Computed values

Formula	Symmetry	Case	Theory	Remark	Result
Al3Ti	I4/mmm	free-standing 1.29 nm diameter [100] nanowire, D022 structure, 32 atoms per repeat, as Al24Ti8, 300 K, current along the wire, by projection on atomic spheres	r2SCAN	magnetic here, unlike the bulk, perhaps spuriously	relative contribution of under-coordinated atoms to the ballistic conductance 67.0 %
NiSi	#62	free-standing wire, 1.51 nm across and running along [001],, 84 atoms per repeat, as Ni42Si42, 300 K, current along the wire, by projection on atomic spheres	r2SCAN	partly reconstructed from the ideal cut	relative contribution of under-coordinated atoms to the ballistic conductance 58.0 %
MoSi2	I4/mmm	free-standing 1.19 nm thick (101) film, 12 atomic layers, both faces Si-terminated and cut 0.99 Å above the next Mo layer, with 7.4 N atoms/nm² adsorbed in an ordered layer on the top face, 300 K, current along [010], by projection on atomic spheres	r2SCAN	partly reconstructed from the ideal cut	layer-resolved ballistic conductance fraction (layer 12 from the top, Si plane) 6.4 %
TiSi2	#70	free-standing (001) slab, 2.98 nm thick,, with a the shortest axis and c the longest, 14 atomic layers, with 5.1 H atoms/nm² adsorbed in an ordered layer on the top face, 300 K, current along [1-10], by projection on atomic spheres	r2SCAN	-	relative contribution of atomic layer 6 from the top (titanium and silicon) to the ballistic conductance 7.5 %; relative contribution of atomic layer 7 from the top (titanium and silicon) to the ballistic conductance 7.3 %; relative contribution of atomic layer 8 from the top (titanium and silicon) to the ballistic conductance 7.2 %; relative contribution of atomic layer 9 from the top (titanium and silicon) to the ballistic conductance 7.1 %; relative contribution of atomic layer 10 from the top (titanium and silicon) to the ballistic conductance 6.5 %; relative contribution of atomic layer 11 from the top (titanium and silicon) to the ballistic conductance 6.3 %